Relaxed structures from a DFT study of interstitial N at the (011) twin boundary in MnP-type NiSi

They can include metastable forms and reference structures, such as a clean host or a free molecule. Learned potentials proposed many of the starting structures, and made any amorphous part.

A periodic cell (NNi80Si80), relaxed in r2SCAN with the first 24 atoms held:
161
Lattice="5.111 6.4961 0 -5.111 6.4961 0 0 0 28.746" pbc="T T T"
Ni 1.278 2.086 0
Ni -1.278 2.733 0
Ni -1.278 5.334 0
Ni 3.833 5.334 0
Ni -3.833 5.981 0
Ni 1.278 5.981 0
Ni 1.278 8.582 0
Ni -1.278 9.229 0
Si -0.401 0.762 0.951
Si 0.401 4.01 0.951
Si -0.401 7.258 0.951
Si 0.401 10.507 0.951
Si -2.846 5.54 1.96
Si 2.265 5.54 1.96
Si -2.265 8.788 1.96
Si 2.846 8.788 1.96
Si -0.291 2.292 26.787
Si 0.291 5.54 26.787
Si -0.291 8.788 26.787
Si 0.291 12.036 26.787
Si -2.956 4.011 27.796
Si 2.155 4.01 27.796
Si -2.155 7.258 27.796
Si 2.956 7.258 27.796
Ni -1.22 4.204 2.676
Ni -3.894 7.456 2.68
Ni 1.218 7.457 2.683
Ni -1.22 10.705 2.683
Ni 1.316 3.657 3.067
Ni -1.319 6.903 3.063
Ni 3.791 6.906 3.068
Ni 1.311 10.155 3.07
Si -0.342 2.335 3.829
Si 0.343 5.583 3.824
Si -0.351 8.831 3.828
Si 0.339 12.083 3.829
Si -2.189 3.952 4.775
Si 2.921 3.958 4.783
Si -2.929 7.207 4.779
Si 2.176 7.204 4.787
Ni 1.241 2.661 5.584
Ni -1.246 5.902 5.563
Ni 3.859 5.897 5.578
Ni 1.225 9.161 5.578
Ni -1.322 2.056 5.898
Ni -3.8 5.313 5.897
Ni 1.303 5.314 5.904
Ni -1.326 8.565 5.903
Si 0.358 0.766 6.673
Si -0.381 4.005 6.673
Si 0.334 7.261 6.682
Si -0.385 10.51 6.705
Si -2.175 5.639 7.638
Si 2.186 8.836 7.621
Si 2.883 5.616 7.66
Si -2.897 8.893 7.655
Ni 1.194 4.302 8.413
Ni 3.853 7.566 8.445
Ni 1.28 10.779 8.367
Ni -1.243 7.579 8.477
Ni -3.756 7.002 8.73
Ni 1.283 6.973 8.742
Ni -1.338 3.728 8.751
Ni -1.318 10.234 8.814
Si -0.257 12.184 9.356
Si 0.294 2.385 9.579
Si -0.42 5.662 9.572
Si 0.392 8.935 9.626
Si 2.649 7.606 10.447
Si 2.072 3.831 10.472
Si -2.917 4.167 10.507
Si -2.241 7.277 10.559
Ni 3.834 4.992 11.104
Ni 1.161 5.883 11.172
Ni -1.28 2.833 11.317
Ni -3.95 6.035 11.333
Ni -1.231 9.129 11.286
Ni 1.222 2.122 11.713
Ni -1.362 5.475 11.738
N 3.024 6.486 11.796
Ni 1.31 8.92 11.826
Si -0.503 0.783 12.403
Si 0.301 4.139 12.424
Si -0.233 7.38 12.428
Si 0.146 10.73 12.53
Si -2.964 5.791 13.44
Si 2.313 5.869 13.395
Si -2.149 9.007 13.418
Si 3.009 9.039 13.484
Ni 1.327 3.842 14.359
Ni -1.244 4.471 14.388
Ni -1.256 7.044 14.401
Ni 1.302 7.701 14.388
Ni 1.292 10.282 14.392
Ni 3.898 7.102 14.515
Ni -3.779 7.712 14.482
Ni -1.275 10.951 14.467
Si 0.433 5.784 15.334
Si -0.348 2.572 15.377
Si -0.394 9.005 15.351
Si 0.431 12.263 15.35
Si -2.818 4.247 16.345
Si 2.268 4.253 16.362
Si -2.251 7.502 16.36
Si 2.87 7.525 16.412
Ni 1.24 2.331 17.112
Ni -1.199 5.584 17.072
Ni 3.911 5.582 17.078
Ni 1.227 8.837 17.082
Ni -1.297 2.897 17.492
Ni -3.772 6.119 17.477
Ni 1.326 6.134 17.465
Ni -1.301 9.378 17.47
Si -0.327 0.949 18.246
Si 0.369 4.207 18.243
Si -0.334 7.448 18.238
Si 0.357 10.697 18.238
Si -2.168 5.789 19.182
Si 2.937 5.791 19.178
Si -2.907 9.039 19.198
Si 2.197 9.04 19.19
Ni -1.226 3.841 19.984
Ni -3.855 7.086 19.986
Ni 1.253 7.087 19.985
Ni -1.227 10.338 19.984
Ni 1.332 4.429 20.322
Ni -1.304 7.672 20.32
Ni 3.807 7.672 20.322
Ni 1.329 10.925 20.317
Si 0.376 2.477 21.095
Si -0.354 5.723 21.095
Si 0.376 8.974 21.093
Si -0.355 12.22 21.093
Si -2.183 4.081 22.058
Si 2.929 4.081 22.061
Si -2.907 7.329 22.061
Si 2.201 7.33 22.061
Ni -1.229 2.132 22.831
Ni -3.864 5.381 22.83
Ni 1.247 5.381 22.83
Ni -1.228 8.628 22.833
Ni 1.323 2.716 23.174
Ni -1.307 5.963 23.173
Ni 3.804 5.965 23.171
Ni 1.323 9.213 23.172
Si 0.377 0.765 23.967
Si -0.362 4.013 23.966
Si 0.376 7.262 23.967
Si -0.362 10.51 23.967
Si -2.899 5.599 24.912
Si 2.212 5.599 24.911
Si -2.204 8.848 24.912
Si 2.906 8.848 24.911
Ni 1.242 3.669 25.682
Ni -1.236 6.917 25.681
Ni 3.875 6.917 25.681
Ni 1.242 10.165 25.682
Ni -1.336 4.216 26.068
Ni -3.771 7.464 26.07
Ni 1.341 7.464 26.07
Ni -1.336 10.713 26.067

A periodic cell (NNi80Si80), relaxed in r2SCAN with the first 24 atoms held:
161
Lattice="5.111 6.4961 0 -5.111 6.4961 0 0 0 28.746" pbc="T T T"
Ni 1.278 2.086 0
Ni -1.278 2.733 0
Ni -1.278 5.334 0
Ni 3.833 5.334 0
Ni -3.833 5.981 0
Ni 1.278 5.981 0
Ni 1.278 8.582 0
Ni -1.278 9.229 0
Si -0.401 0.762 0.951
Si 0.401 4.01 0.951
Si -0.401 7.258 0.951
Si 0.401 10.507 0.951
Si -2.846 5.54 1.96
Si 2.265 5.54 1.96
Si -2.265 8.788 1.96
Si 2.846 8.788 1.96
Si -0.291 2.292 26.787
Si 0.291 5.54 26.787
Si -0.291 8.788 26.787
Si 0.291 12.036 26.787
Si -2.956 4.011 27.796
Si 2.155 4.01 27.796
Si -2.155 7.258 27.796
Si 2.956 7.258 27.796
Ni -1.218 4.207 2.676
Ni -3.893 7.455 2.673
Ni 1.218 7.455 2.672
Ni -1.218 10.703 2.673
Ni 1.316 3.655 3.058
Ni -1.314 6.904 3.063
Ni 3.793 6.905 3.062
Ni 1.317 10.153 3.066
Si -0.343 2.334 3.821
Si 0.348 5.582 3.824
Si -0.344 8.831 3.822
Si 0.342 12.081 3.818
Si -2.181 3.955 4.774
Si 2.918 3.959 4.769
Si -2.926 7.2 4.77
Si 2.182 7.21 4.771
Ni 1.241 2.652 5.561
Ni -1.236 5.905 5.56
Ni 3.865 5.911 5.56
Ni 1.243 9.153 5.567
Ni -1.311 2.063 5.895
Ni -3.795 5.312 5.883
Ni 1.318 5.322 5.902
Ni -1.321 8.557 5.891
Si -0.38 10.515 6.646
Si 0.365 0.756 6.667
Si -0.353 4.013 6.665
Si 0.36 7.263 6.68
Si -2.187 5.609 7.624
Si 2.917 5.63 7.638
Si -2.928 8.864 7.632
Si 2.216 8.862 7.633
Ni 1.23 10.823 8.345
Ni 1.245 4.318 8.414
Ni -1.263 7.551 8.402
Ni 3.892 7.551 8.415
Ni -1.289 3.729 8.733
Ni -3.794 6.956 8.745
Ni 1.318 6.964 8.745
Ni -1.344 10.242 8.724
Si 0.323 8.941 9.4
Si 0.407 2.421 9.533
Si -0.373 5.673 9.553
Si -0.349 12.145 9.572
Si -2.908 4.035 10.416
Si 2.222 4.074 10.505
Si -2.235 7.278 10.507
Si 2.954 7.26 10.499
Ni -1.187 2.746 11.209
Ni 1.234 5.983 11.282
Ni 1.282 8.601 11.312
Ni -1.25 9.225 11.276
Ni -3.863 5.906 11.351
Ni -1.377 5.372 11.633
Ni 1.359 2.195 11.657
Ni 3.818 5.416 11.693
Si -0.329 7.323 12.336
Si -0.289 0.87 12.375
Si 0.326 4.137 12.385
Si 0.335 10.466 12.441
N 1.458 9.103 13.192
Si -1.932 2.6 13.351
Si 2.141 5.778 13.425
Si -2.134 9.008 13.408
Si -2.92 5.791 13.469
Ni 1.284 3.811 14.39
Ni -1.258 7.089 14.391
Ni 3.817 7.09 14.364
Ni -3.832 7.708 14.374
Ni -1.281 10.931 14.361
Ni -1.273 4.462 14.468
Ni 1.259 7.668 14.554
Ni 1.25 10.425 14.564
Si -0.385 2.524 15.38
Si 0.411 5.764 15.381
Si -0.466 9.038 15.434
Si 0.366 12.33 15.388
Si 2.274 4.238 16.361
Si -2.281 7.481 16.359
Si 2.846 7.498 16.362
Si -2.85 4.283 16.452
Ni 1.219 2.323 17.12
Ni -1.199 5.58 17.118
Ni 3.879 5.581 17.126
Ni 1.212 8.837 17.097
Ni -1.305 2.88 17.484
Ni -3.804 6.144 17.51
Ni 1.325 6.12 17.5
Ni -1.34 9.373 17.526
Si -0.362 0.954 18.266
Si 0.358 4.192 18.26
Si -0.344 7.444 18.256
Si 0.338 10.696 18.262
Si -2.184 5.795 19.214
Si 2.922 5.789 19.218
Si -2.937 9.037 19.22
Si 2.186 9.037 19.194
Ni -1.244 3.84 19.997
Ni -3.876 7.083 20.002
Ni 1.239 7.088 20
Ni -1.243 10.334 20.007
Ni 1.313 4.428 20.341
Ni -1.318 7.678 20.334
Ni 3.787 7.675 20.342
Ni 1.315 10.92 20.338
Si 0.361 2.477 21.111
Si -0.368 5.727 21.109
Si 0.368 8.971 21.106
Si -0.368 12.219 21.112
Si -2.192 4.082 22.073
Si 2.915 4.082 22.077
Si -2.918 7.329 22.072
Si 2.19 7.329 22.076
Ni -1.239 2.133 22.842
Ni -3.875 5.381 22.841
Ni 1.235 5.38 22.845
Ni -1.238 8.629 22.84
Ni 1.313 2.715 23.186
Ni -1.316 5.965 23.185
Ni 3.794 5.965 23.188
Ni 1.315 9.214 23.181
Si 0.368 0.765 23.975
Si -0.371 4.013 23.975
Si 0.369 7.264 23.975
Si -0.37 10.509 23.975
Si -2.904 5.599 24.919
Si 2.207 5.6 24.921
Si -2.208 8.847 24.919
Si 2.902 8.847 24.919
Ni 1.239 3.669 25.685
Ni -1.239 6.917 25.685
Ni 3.872 6.917 25.686
Ni 1.239 10.165 25.685
Ni -1.339 4.216 26.075
Ni -3.772 7.464 26.073
Ni 1.338 7.464 26.076
Ni -1.339 10.712 26.074

A periodic cell (NNi80Si80), relaxed in r2SCAN with the first 24 atoms held:
161
Lattice="5.111 6.4961 0 -5.111 6.4961 0 0 0 28.746" pbc="T T T"
Ni 1.278 2.086 0
Ni -1.278 2.733 0
Ni -1.278 5.334 0
Ni 3.833 5.334 0
Ni -3.833 5.981 0
Ni 1.278 5.981 0
Ni 1.278 8.582 0
Ni -1.278 9.229 0
Si -0.401 0.762 0.951
Si 0.401 4.01 0.951
Si -0.401 7.258 0.951
Si 0.401 10.507 0.951
Si -2.846 5.54 1.96
Si 2.265 5.54 1.96
Si -2.265 8.788 1.96
Si 2.846 8.788 1.96
Si -0.291 2.292 26.787
Si 0.291 5.54 26.787
Si -0.291 8.788 26.787
Si 0.291 12.036 26.787
Si -2.956 4.011 27.796
Si 2.155 4.01 27.796
Si -2.155 7.258 27.796
Si 2.956 7.258 27.796
Ni -1.218 4.207 2.673
Ni -3.893 7.455 2.672
Ni 1.218 7.455 2.673
Ni -1.218 10.704 2.676
Ni 1.317 3.657 3.067
Ni -1.318 6.906 3.062
Ni 3.797 6.905 3.063
Ni 1.316 10.151 3.058
Si -0.343 2.335 3.822
Si 0.342 5.585 3.818
Si -0.343 8.83 3.821
Si 0.348 12.079 3.824
Si -2.193 3.96 4.769
Si 2.93 3.956 4.774
Si -2.929 7.21 4.771
Si 2.185 7.201 4.77
Ni 1.244 2.658 5.567
Ni -1.246 5.912 5.56
Ni 3.875 5.907 5.56
Ni 1.241 9.149 5.56
Ni -1.32 2.063 5.891
Ni -3.792 5.324 5.902
Ni 1.316 5.313 5.883
Ni -1.311 8.561 5.895
Si -0.379 4.02 6.646
Si 0.361 0.768 6.68
Si 0.366 7.254 6.667
Si -0.352 10.51 6.665
Si -2.193 5.631 7.638
Si 2.925 5.61 7.624
Si -2.895 8.864 7.633
Si 2.184 8.866 7.632
Ni 1.23 4.328 8.345
Ni -1.218 7.553 8.415
Ni 3.848 7.553 8.402
Ni 1.246 10.816 8.414
Ni -1.344 3.747 8.724
Ni -3.793 6.966 8.745
Ni 1.317 6.958 8.745
Ni -1.289 10.227 8.733
Si 0.323 2.446 9.401
Si 0.407 8.919 9.533
Si -0.349 5.651 9.572
Si -0.373 12.17 9.553
Si 2.203 4.036 10.416
Si -2.888 4.075 10.505
Si -2.156 7.262 10.499
Si 2.876 7.279 10.507
Ni -1.186 9.244 11.209
Ni 1.283 2.106 11.312
Ni -1.249 2.73 11.277
Ni -3.876 5.984 11.28
Ni 1.248 5.907 11.351
Ni 3.734 5.374 11.633
Ni -1.293 5.418 11.692
Ni 1.36 8.693 11.657
Si -0.327 0.827 12.337
Si 0.335 3.972 12.442
Si -0.289 7.368 12.375
Si 0.327 10.635 12.385
N 1.458 2.611 13.192
Si -2.97 5.78 13.424
Si 2.977 9.01 13.408
Si -1.932 9.098 13.351
Si 2.192 5.794 13.469
Ni -1.281 4.437 14.361
Ni -1.294 7.092 14.364
Ni 3.854 7.092 14.391
Ni 1.28 7.711 14.375
Ni 1.285 10.309 14.39
Ni -1.273 10.96 14.467
Ni 1.25 3.932 14.565
Ni -3.852 7.67 14.552
Si -0.465 2.544 15.434
Si 0.367 5.836 15.388
Si -0.385 9.023 15.38
Si 0.411 12.262 15.38
Si -2.837 4.24 16.36
Si -2.266 7.501 16.361
Si 2.831 7.483 16.359
Si 2.261 4.286 16.452
Ni 1.212 2.343 17.097
Ni -1.232 5.583 17.126
Ni 3.913 5.583 17.118
Ni 1.219 8.822 17.12
Ni -1.339 2.879 17.526
Ni -3.785 6.122 17.5
Ni 1.307 6.147 17.51
Ni -1.305 9.379 17.484
Si -0.343 0.95 18.256
Si 0.338 4.202 18.262
Si -0.363 7.452 18.266
Si 0.358 10.691 18.259
Si -2.189 5.791 19.217
Si 2.927 5.797 19.213
Si -2.925 9.039 19.194
Si 2.174 9.039 19.22
Ni -1.243 3.84 20.007
Ni -3.872 7.09 20
Ni 1.235 7.085 20.002
Ni -1.243 10.338 19.997
Ni 1.316 4.426 20.338
Ni -1.324 7.677 20.342
Ni 3.794 7.68 20.334
Ni 1.313 10.926 20.341
Si 0.368 2.477 21.105
Si -0.368 5.725 21.112
Si 0.361 8.975 21.11
Si -0.368 12.225 21.109
Si -2.196 4.083 22.077
Si 2.919 4.084 22.073
Si -2.921 7.33 22.076
Si 2.193 7.33 22.072
Ni -1.238 2.134 22.84
Ni -3.876 5.381 22.845
Ni 1.237 5.382 22.841
Ni -1.239 8.63 22.842
Ni 1.315 2.719 23.181
Ni -1.317 5.966 23.188
Ni 3.795 5.967 23.185
Ni 1.313 9.212 23.186
Si 0.369 0.769 23.975
Si -0.37 4.014 23.975
Si 0.368 7.262 23.975
Si -0.371 10.511 23.975
Si -2.904 5.6 24.921
Si 2.208 5.6 24.919
Si -2.209 8.848 24.919
Si 2.903 8.848 24.919
Ni 1.238 3.669 25.685
Ni -1.239 6.917 25.686
Ni 3.872 6.917 25.685
Ni 1.239 10.165 25.685
Ni -1.339 4.216 26.074
Ni -3.773 7.464 26.076
Ni 1.339 7.465 26.073
Ni -1.34 10.713 26.075

A periodic cell (NNi80Si80), relaxed in r2SCAN with the first 24 atoms held:
161
Lattice="5.111 6.4961 0 -5.111 6.4961 0 0 0 28.746" pbc="T T T"
Ni 1.278 2.086 0
Ni -1.278 2.733 0
Ni -1.278 5.334 0
Ni 3.833 5.334 0
Ni -3.833 5.981 0
Ni 1.278 5.981 0
Ni 1.278 8.582 0
Ni -1.278 9.229 0
Si -0.401 0.762 0.951
Si 0.401 4.01 0.951
Si -0.401 7.258 0.951
Si 0.401 10.507 0.951
Si -2.846 5.54 1.96
Si 2.265 5.54 1.96
Si -2.265 8.788 1.96
Si 2.846 8.788 1.96
Si -0.291 2.292 26.787
Si 0.291 5.54 26.787
Si -0.291 8.788 26.787
Si 0.291 12.036 26.787
Si -2.956 4.011 27.796
Si 2.155 4.01 27.796
Si -2.155 7.258 27.796
Si 2.956 7.258 27.796
Ni -1.218 4.207 2.672
Ni -3.893 7.455 2.674
Ni 1.218 7.455 2.676
Ni -1.219 10.703 2.672
Ni 1.317 3.658 3.062
Ni -1.316 6.903 3.058
Ni 3.794 6.904 3.066
Ni 1.314 10.152 3.064
Si -0.343 2.336 3.818
Si 0.343 5.583 3.821
Si -0.348 8.83 3.824
Si 0.343 12.08 3.822
Si -2.185 3.951 4.77
Si 2.929 3.961 4.772
Si -2.919 7.207 4.769
Si 2.181 7.203 4.774
Ni 1.246 2.663 5.56
Ni -1.242 5.9 5.561
Ni 3.867 5.904 5.567
Ni 1.236 9.153 5.56
Ni -1.317 2.063 5.883
Ni -3.791 5.309 5.89
Ni 1.31 5.311 5.895
Ni -1.319 8.57 5.903
Si 0.379 0.77 6.645
Si -0.367 4.003 6.667
Si 0.352 7.261 6.665
Si -0.361 10.51 6.68
Si -2.184 5.615 7.632
Si 2.894 5.613 7.633
Si -2.919 8.876 7.638
Si 2.186 8.855 7.624
Ni 3.881 7.573 8.345
Ni 1.218 4.302 8.416
Ni -1.247 7.565 8.415
Ni 1.262 10.798 8.402
Ni -1.318 3.707 8.745
Ni -3.768 6.992 8.723
Ni 1.288 6.976 8.734
Ni -1.319 10.211 8.745
Si -0.324 12.187 9.401
Si -0.409 5.668 9.534
Si 0.347 2.4 9.573
Si 0.371 8.92 9.552
Si 2.909 7.281 10.416
Si -2.876 4.027 10.507
Si 2.155 4.01 10.5
Si -2.224 7.32 10.505
Ni 1.186 5.992 11.21
Ni 3.828 5.35 11.312
Ni -3.862 5.975 11.278
Ni -1.235 9.229 11.281
Ni -1.249 2.655 11.353
Ni 1.375 8.617 11.629
Ni 1.291 2.166 11.694
Ni -1.361 5.441 11.658
Si 0.329 10.567 12.336
Si -0.337 0.72 12.442
Si 0.287 4.116 12.376
Si -0.328 7.383 12.384
N 3.651 5.852 13.193
Si -2.979 5.756 13.409
Si 1.93 5.845 13.354
Si -2.143 9.023 13.424
Si 2.917 9.036 13.47
Ni 1.292 3.838 14.364
Ni -1.282 4.457 14.374
Ni -1.286 7.056 14.389
Ni -3.833 7.679 14.36
Ni 1.256 10.333 14.392
Ni 1.272 7.705 14.475
Ni 3.858 7.173 14.565
Ni -1.262 10.914 14.554
Si -0.368 2.582 15.389
Si 0.381 5.768 15.38
Si -0.414 9.009 15.381
Si 0.464 12.283 15.434
Si -2.831 4.229 16.36
Si 2.264 4.247 16.362
Si -2.275 7.482 16.36
Si 2.85 7.529 16.454
Ni 1.23 2.329 17.127
Ni -1.221 5.568 17.123
Ni 3.897 5.585 17.098
Ni 1.197 8.825 17.117
Ni -1.309 2.893 17.511
Ni -3.773 6.122 17.527
Ni 1.303 6.125 17.484
Ni -1.327 9.365 17.5
Si -0.339 0.948 18.264
Si 0.361 4.198 18.267
Si -0.359 7.438 18.261
Si 0.342 10.688 18.256
Si -2.175 5.787 19.222
Si 2.923 5.787 19.194
Si -2.923 9.034 19.218
Si 2.183 9.04 19.214
Ni -1.236 3.833 20.003
Ni -3.869 7.083 20.008
Ni 1.242 7.085 19.998
Ni -1.24 10.334 20.001
Ni 1.323 4.424 20.343
Ni -1.314 7.674 20.342
Ni 3.794 7.669 20.339
Ni 1.316 10.923 20.334
Si 0.367 2.472 21.113
Si -0.362 5.722 21.112
Si 0.367 8.972 21.109
Si -0.369 12.216 21.106
Si -2.193 4.079 22.072
Si 2.921 4.079 22.077
Si -2.915 7.328 22.078
Si 2.191 7.329 22.074
Ni -1.237 2.131 22.841
Ni -3.873 5.38 22.84
Ni 1.239 5.379 22.844
Ni -1.235 8.627 22.845
Ni 1.317 2.716 23.188
Ni -1.314 5.961 23.187
Ni 3.796 5.965 23.181
Ni 1.316 9.212 23.185
Si 0.369 0.764 23.974
Si -0.369 4.011 23.975
Si 0.371 7.26 23.976
Si -0.369 10.51 23.975
Si -2.903 5.599 24.92
Si 2.21 5.599 24.92
Si -2.207 8.848 24.921
Si 2.903 8.847 24.919
Ni 1.24 3.668 25.686
Ni -1.239 6.916 25.685
Ni 3.873 6.917 25.685
Ni 1.239 10.165 25.685
Ni -1.339 4.216 26.073
Ni -3.773 7.464 26.074
Ni 1.34 7.464 26.076
Ni -1.338 10.712 26.076

A periodic cell (NNi80Si80), relaxed in r2SCAN with the first 24 atoms held:
161
Lattice="5.111 6.4961 0 -5.111 6.4961 0 0 0 28.746" pbc="T T T"
Ni 1.278 2.086 0
Ni -1.278 2.733 0
Ni -1.278 5.334 0
Ni 3.833 5.334 0
Ni -3.833 5.981 0
Ni 1.278 5.981 0
Ni 1.278 8.582 0
Ni -1.278 9.229 0
Si -0.401 0.762 0.951
Si 0.401 4.01 0.951
Si -0.401 7.258 0.951
Si 0.401 10.507 0.951
Si -2.846 5.54 1.96
Si 2.265 5.54 1.96
Si -2.265 8.788 1.96
Si 2.846 8.788 1.96
Si -0.291 2.292 26.787
Si 0.291 5.54 26.787
Si -0.291 8.788 26.787
Si 0.291 12.036 26.787
Si -2.956 4.011 27.796
Si 2.155 4.01 27.796
Si -2.155 7.258 27.796
Si 2.956 7.258 27.796
Ni -1.215 4.21 2.675
Ni -3.891 7.453 2.678
Ni 1.219 7.453 2.685
Ni -1.22 10.708 2.682
Ni 1.32 3.662 3.068
Ni -1.317 6.903 3.068
Ni 3.797 6.907 3.071
Ni 1.316 10.154 3.061
Si -0.336 2.34 3.821
Si 0.339 5.582 3.839
Si -0.355 8.837 3.817
Si 0.343 12.077 3.831
Si -2.177 3.955 4.774
Si 2.928 3.971 4.787
Si -2.929 7.208 4.778
Si 2.189 7.197 4.782
Ni 1.236 9.159 5.531
Ni 1.245 2.665 5.582
Ni -1.255 5.904 5.591
Ni 3.879 5.91 5.593
Ni -1.298 2.068 5.884
Ni -3.791 5.303 5.902
Ni 1.308 5.307 5.909
Ni -1.333 8.577 5.897
Si 0.344 7.279 6.633
Si 0.41 0.771 6.676
Si -0.38 4.012 6.714
Si -0.349 10.502 6.703
Si 2.191 8.893 7.587
Si -2.232 5.631 7.665
Si 2.92 5.62 7.656
Si -2.905 8.918 7.665
Ni 3.902 7.582 8.335
Ni 1.224 4.347 8.449
Ni -1.242 7.583 8.429
Ni 1.24 10.791 8.506
Ni 1.273 6.957 8.607
Ni -1.371 3.721 8.799
Ni -3.781 7.042 8.794
Ni -1.287 10.264 8.792
Si 0.371 2.5 9.587
Si -0.435 5.671 9.554
Si 0.355 8.942 9.643
Si -0.361 12.229 9.56
Si 2.219 4.193 10.519
Si -2.166 7.48 10.536
Si 3.181 7.58 10.456
N 1.475 7.8 10.452
Si -2.869 4.297 10.598
Ni 1.199 6.089 11.295
Ni -3.874 6.213 11.326
Ni -1.231 9.413 11.35
Ni -1.184 2.985 11.378
Ni 1.364 2.36 11.691
Ni -1.304 5.66 11.735
Ni 3.718 5.689 11.655
Ni 1.319 9.08 11.972
Si 0.346 4.302 12.445
Si -0.277 1.074 12.463
Si -0.286 7.582 12.504
Si 0.206 10.912 12.483
Si -2.953 5.84 13.45
Si 2.15 5.821 13.45
Si -2.172 9.081 13.471
Si 3.001 9.081 13.497
Ni 1.283 3.87 14.418
Ni -1.279 4.508 14.447
Ni -1.286 7.085 14.422
Ni 3.829 7.097 14.398
Ni 1.278 7.743 14.402
Ni -3.835 7.753 14.437
Ni 1.276 10.342 14.374
Ni -1.286 10.998 14.451
Si -0.392 2.578 15.373
Si 0.413 5.823 15.37
Si -0.401 9.06 15.357
Si 0.399 12.31 15.35
Si -2.85 4.257 16.348
Si 2.248 4.264 16.389
Si -2.267 7.515 16.376
Si 2.847 7.503 16.365
Ni 1.212 2.33 17.105
Ni -1.223 5.59 17.081
Ni 3.894 5.58 17.094
Ni 1.219 8.831 17.084
Ni -1.322 2.885 17.477
Ni -3.797 6.129 17.466
Ni 1.316 6.138 17.489
Ni -1.316 9.385 17.473
Si -0.353 0.948 18.244
Si 0.341 4.204 18.247
Si -0.351 7.453 18.246
Si 0.351 10.696 18.242
Si -2.188 5.788 19.184
Si 2.926 5.789 19.195
Si -2.924 9.038 19.196
Si 2.184 9.035 19.19
Ni -1.243 3.838 19.983
Ni -3.871 7.086 19.982
Ni 1.239 7.086 19.986
Ni -1.24 10.334 19.984
Ni 1.316 4.424 20.325
Ni -1.32 7.669 20.326
Ni 3.793 7.671 20.325
Ni 1.318 10.918 20.322
Si 0.362 2.475 21.097
Si -0.367 5.72 21.096
Si 0.363 8.969 21.096
Si -0.363 12.218 21.097
Si -2.193 4.077 22.061
Si 2.92 4.078 22.062
Si -2.921 7.326 22.061
Si 2.192 7.325 22.062
Ni -1.238 2.128 22.835
Ni -3.873 5.377 22.834
Ni 1.237 5.376 22.833
Ni -1.238 8.625 22.834
Ni 1.315 2.714 23.173
Ni -1.316 5.961 23.173
Ni 3.796 5.962 23.173
Ni 1.315 9.21 23.174
Si 0.37 0.763 23.968
Si -0.37 4.01 23.968
Si 0.369 7.259 23.967
Si -0.37 10.507 23.968
Si -2.903 5.599 24.913
Si 2.209 5.599 24.913
Si -2.209 8.847 24.913
Si 2.902 8.847 24.914
Ni 1.239 3.669 25.682
Ni -1.239 6.917 25.681
Ni 3.872 6.917 25.681
Ni 1.239 10.165 25.682
Ni -1.338 4.216 26.069
Ni -3.773 7.463 26.071
Ni 1.338 7.464 26.069
Ni -1.338 10.712 26.069
